AgZn2AlO4 (I-42m) by DFT (r2SCAN) -> heat of formation -1.82 eV atom⁻¹
orthorhombic AgSCN by DFT (r2SCAN) -> heat of formation 0.22 eV atom⁻¹; vs experiment: AgSCN (C2/c): formation enthalpy = 21 kcal/mol
PbF2 (P63mc) by DFT (PBEsol) -> heat of formation -2.28 eV atom⁻¹; vs experiment: PbF2 (orthorhombic, Pnma): formation enthalpy = -664 kJ/mol
Rb4Sr2Sb2O (I4/mmm) by r2SCAN+rVV10 -> heat of formation -1.15 eV atom⁻¹